crystal, system, functional, remark, DOS(E_F) of cation plane 1 [per eV per cation], DOS(E_F) of cation plane 2 [per eV per cation], DOS(E_F) of cation plane 3 [per eV per cation], DOS(E_F) of cation plane 4 [per eV per cation], DOS(E_F) of cation plane 5 [per eV per cation], DOS(E_F) of cation plane 6 [per eV per cation]
wurtzite Al0.67Sc0.33N(0001) film sandwiched between two Pt(111) electrodes under short-circuit boundary conditions, "8 cation planes thick, ordered alloy with zigzag chains of the rarer cation, fcc Pt strained to fit the film, abrupt single-domain model, polarized from bottom to top, with one added H atom in the bottom electrode, one per 55 Å², neutral cell, planes counted from the interface that the polarization points away from", r2SCAN+rVV10, not checked against measurements, 0.020, 0.0028, 0.00034, 0.00010, 0.00035, 0.00076
polar o-phase (Pca21) Hf0.5Zr0.5O2(001) with RuAl(110) top and bottom contacts shorted together, "8 cation planes thick, ordered alloy, CsCl-type RuAl strained to fit the film, abrupt single-domain model, polarization counted from cubic fluorite, with 1 O added for each outermost cation at its top interface, polarized away from the top interface, planes counted from the interface that the polarization points away from", r2SCAN+rVV10, not checked against measurements; an electrode reconstructed, 0.014, 0.00087, 5.2e-05, 5.5e-06, 2.9e-05, 0.00037